| formula | case | theory | remark | result |
|---|---|---|---|---|
| low-density amorphous InGaZnO₄ (5.24 g/cm³) | O atom (bonded to 1 In, 1 Ga and 1 Zn; 3.31 Å from the defect) at an O vacancy (charge 0; the missing O was bonded to 1 In, 1 Ga and 2 Zn; nearest metals Ga at 1.5 Å, In at 1.9 Å, Zn at 2.4 Å, Zn at 2.5 Å and Zn at 3.6 Å) | LAK on r2SCAN geometries | such values missed their lab check; a learned potential made the glass | ¹⁷O quadrupolar coupling constant C_Q 3.97 MHz |
| non-crystalline HfO₂ with 6.7 surface OH groups per square nanometer | reaction C5H7O2* + H2O → Hacac + OH* at a full inhibitor layer of acetylacetone (enol) (bound by Hacac + OH* → C5H7O2* + H2O; 3.3 per nm²), simulation cell cross-section 1.19 nm² | optB88-vdW//r2SCAN+rVV10 | r2SCAN+rVV10 missed its lab check on layers' densities and losses; one patch of a glass that a learned potential made | net reaction energy with reactants and products at infinite separation 0.84 eV |
| methylated amorphous SiO2 (a model of SiOCH), with 2.8 Si-CH3 and 1.4 OH per nm² | reaction O-[C4H12NSi]* + CoCp2 → O-Co(C5H5)* + [C4H12NSi]C5H5 (CoCp2 = bis(cyclopentadienyl)cobalt) at a full inhibitor layer of bis(dimethylamino)dimethylsilane (bound by SiMe2(NMe2)2 + H* → SiC4H12N* + C2H7N; 0.7 per nm²), 1.45 nm² cell | optB88-vdW//r2SCAN+rVV10 | not checked against measurements; from a constrained structure, not a true saddle; one patch of a glass that a learned potential made; the slab may have a lower form | ETS − E(separated reactants) 3.62 eV; transition-state energy relative to the adsorbed state 4.43 eV |
| AlH(Me-amd) adsorbed on Ru(0001) | Me-amd: N,N'-dimethylacetamidinate | rev-vdW-DF2 | - | aluminum–hydrogen bond length in the adsorbate 1.89 angstrom |
| amorphous oxide with a metal composition of In:Ga:Zn = 2:1:1 | In atom (bonded to 5 O; 3.63 Å from the defect) at an O vacancy (charge +2; the missing O was bonded to 1 In and 2 Ga; nearest metals In at 2.1 Å, Ga at 2.6 Å, Ga at 2.7 Å, Zn at 3.2 Å and In at 3.3 Å) | HSE06 on r2SCAN geometries | such values missed their lab check, which had only other elements; a learned potential made the glass | ¹¹⁵In C_Q 261 MHz |
| clean Mo(110) | ordered monolayer of the alkyne C14H26 (R-C≡CH → RCC* + ½ H2, R = dodecyl), 1-molecule cell, 3.58 molecules/nm² | BEEF-vdW on rev-vdW-DF2 geometries | not checked against measurements | grafting energy per molecule from the vapour onto the ungrafted surface (favourable when negative) -3.82 eV; work function of the bare surface 4.79 eV |
| H-passivated Si(110) | neutral In atom on Si's site, slab area 1.25 nm² per cell | HSE06-D3(BJ)//r2SCAN+rVV10 | its electronic state is in doubt; its k-points omit Γ, so the gap may be too wide | calculated gap of the thin slab with its surface states (with In in the third atomic layer) 0.22 eV; highest occupied level of the slab (with In in the third atomic layer, relative to vacuum) -5.21 eV; lowest unoccupied level of the slab (with In in the third atomic layer, relative to vacuum) -4.99 eV; calculated gap of the thin slab with its surface states (with In in the fourth atomic layer) 0.20 eV; highest occupied level of the slab (with In in the fourth atomic layer, relative to vacuum) -5.15 eV; lowest unoccupied level of the slab (with In in the fourth atomic layer, relative to vacuum) -4.95 eV |
| H/Si(001)-(2×1) with rebonded SB-type steps | reaction SiHCl3(g) + H* → SiHCl2* + HCl(g) (exchange with a surface group; the two bonds swap partners) at a surface Si atom that is rebonded to a step, periodic surface cell, 4.73 nm² | transition-state theory on ωB97M-V//r2SCAN+rVV10 | not checked against measurements | log10 of the reaction rate per free site in s⁻¹ from the gas at 1 Torr and 400 °C -10.6; log10 of the reaction rate per free site in s⁻¹ from the gas at 1 Torr and 600 °C -7.6; log10 of the reaction rate per free site in s⁻¹ from the gas at 1 Torr and 800 °C -5.6; log10 of the reaction rate per free site in s⁻¹ from the gas at 1 Torr and 1000 °C -4.3; log10[k(400 °C)/s⁻¹], starting from the adsorbed state -2.5; log10[k(600 °C)/s⁻¹], starting from the adsorbed state 1.1 |
| isolated Mo adatom on Cu(111) | - | RPBE | the same calculation in r2SCAN+rVV10 missed its lab check on metal adatoms | adsorption energy referenced to the isolated gas-phase atom (negative if bound) -2.032 eV |
| wurtzite Al₀.₆₇Sc₀.₃₃N(0001) film sandwiched between N-terminated VN(111) electrodes under short-circuit conditions | 8-cation-layer film, minority cations ordered in zigzag chains, NaCl-type VN electrodes strained to the film's lattice, monodomain, sharp interfaces | PBEsol with a finer k-mesh on r2SCAN+rVV10 geometries | the same calculation in r2SCAN+rVV10 missed its lab check; an electrode reconstructed; sensitive to spin; includes any change in the interface's bonding | ΔΦB for electrons (P away from electrode − P toward electrode) 0.04 eV |
| gaseous TiCl(NH3)⁺ | triplet, cation of: amminechlorotitanium | ωB97X-D3(BJ) | - | vibrational zero-point energy 1.083 eV; lowest harmonic frequency 79 cm-1; harmonic wavenumber of the highest-frequency mode 3547 cm-1 |
| Mo native oxide, modeled as a-MoO₃ with 4.1 OH/nm² | reaction O-[C3H9Si]* + MoO2Cl2 → O-MoOCl2(O[C3H9Si])* at a full inhibitor layer of (dimethylamino)trimethylsilane (bound by SiMe3(NMe2) + H* → SiC3H9* + C2H7N; 2.7 per nm²), simulation cell cross-section 1.46 nm² | optB88-vdW//r2SCAN+rVV10 | not checked against measurements; from a constrained structure, not a true saddle; one patch of a glass that a learned potential made | ETS − E(separated reactants) 0.46 eV; transition-state energy relative to the adsorbed state 0.95 eV |
| (010) face of orthorhombic NiSi (Pnma, b shortest), initially bare, with hydrogen adsorbed at an areal density of 28.3 atoms nm⁻² | reaction 1/2 H2(g) → H(surface), 1.13 nm^2 surface supercell | rev-vdW-DF2//r2SCAN+rVV10 | not checked against measurements; a rebuilt layer, which a real surface needn't reach; the starting surface has a lower form | integral reaction energy at this coverage, averaged from zero coverage -0.08 eV; average reaction energy from 21.3 per nm² to this coverage 0.16 eV |